[ωB97M-V//ωB97X-D3(BJ)] vapor-phase ligand metathesis of IrH₃F₃ with SiH₄ giving IrH₄F₂ and SiH₃F (remark: not checked against measurements; DFT didn't confirm the whole path; a species has a lower, rearranged form; strong spin-orbit coupling is left out; a species is a high-lying quartet, not what would really form): transition-state enthalpy at 298 K relative to the separated reactants, quartet path, step 1 of 2 = -53.0 kJ/mol
[PW6B95-D3(BJ)//ωB97X-D3(BJ)] the gas-phase protolysis Co(EtCp)2 + HI → Co(EtCp)I + EtCpH, EtCpH: 1-ethylcyclopentadiene (remark: the same calculation in ωB97M-V missed its lab check on activation energies): relative enthalpy of the transition state at 298 K, doublet path, step 2/2, versus separated reactants = 40.7 kJ/mol
[PBE0-D3(BJ)//ωB97X-D3(BJ)] the gas-phase ligand exchange TiCpCl3 + Al(CH3)3 → Ti(CH3)Cl3 + Al(CH3)2Cp (remark: not checked against measurements; a lower saddle may exist): enthalpy change at 298 K from the separated reactants to the singlet activated complex of step 2 of 2 = 104.1 kJ/mol